Simulation summary

- RuCoCe2 (Pmmn, No. 59): r2SCAN meta-GGA 5d orbital population per Ce atom (occupied states) 2.6, cerium 5d band centre (filled states only, Fermi level at zero) -2.40 eV, 4f orbital population per Ce atom (occupied states) 1.1, cerium 4f band centre (filled states only, Fermi level at zero) -1.73 eV, 3d orbital population per Co atom (occupied states) 7.8, cobalt 3d band centre (filled states only, Fermi level at zero) -2.41 eV
- RhRuSrP2 (I-4m2, No. 119): r2SCAN meta-GGA 4d orbital population per Ru atom (occupied states) 7.5, ruthenium 4d band centre (filled states only, Fermi level at zero) -3.32 eV, 4d orbital population per Rh atom (occupied states) 8.3, rhodium 4d band centre (filled states only, Fermi level at zero) -3.84 eV, 3p orbital population per P atom (occupied states) 3.7, phosphorus 3p band centre (filled states only, Fermi level at zero) -4.67 eV
- orthorhombic AlYbO3: r2SCAN meta-GGA 2p orbital population per O atom (occupied states) 5.1, O 2p-band center vs. VBM (occupied states) -2.52 eV
- MgNiGe2O6 (C2/c): r²SCAN+U 3d orbital population per Ni atom (occupied states) 8.2, Ni 3d-band center vs. VBM (occupied states) -2.15 eV, 4s orbital population per Ge atom (occupied states) 0.5, Ge 4s-band center vs. VBM (occupied states) -7.88 eV, 4p orbital population per Ge atom (occupied states) 1.0, Ge 4p-band center vs. VBM (occupied states) -4.80 eV
- PbFCl-type PmOCl: r2SCAN meta-GGA 5d orbital population per Pm atom (occupied states) 1.2, Pm 5d-band center vs. VBM (occupied states) -2.03 eV, 2p orbital population per O atom (occupied states) 4.8, O 2p-band center vs. VBM (occupied states) -1.21 eV, 3p orbital population per Cl atom (occupied states) 5.5, Cl 3p-band center vs. VBM (occupied states) -1.98 eV
- RuCo3Sb8 (P2/m, No. 10): r2SCAN meta-GGA 5p orbital population per Sb atom (occupied states) 3.3, antimony 5p band centre (filled states only, Fermi level at zero) -3.35 eV
- ordered Cs0.5Rb1.5KBi (P3m1, No. 156): r²SCAN+rVV10 5p orbital population per Cs atom (occupied states) 6.0, Cs 5p-band center vs. VBM (occupied states) -9.77 eV, 4p orbital population per Rb atom (occupied states) 6.0, Rb 4p-band center vs. VBM (occupied states) -12.38 eV, 3p orbital population per K atom (occupied states) 6.0, K 3p-band center vs. VBM (occupied states) -14.88 eV
- Cu2AgNaSe2 (P-3m1, No. 164): r2SCAN meta-GGA 4d orbital population per Ag atom (occupied states) 9.9, silver 4d band centre (filled states only, Fermi level at zero) -4.56 eV, 3d orbital population per Cu atom (occupied states) 9.8, copper 3d band centre (filled states only, Fermi level at zero) -2.56 eV, 4p orbital population per Se atom (occupied states) 5.0, selenium 4p band centre (filled states only, Fermi level at zero) -3.85 eV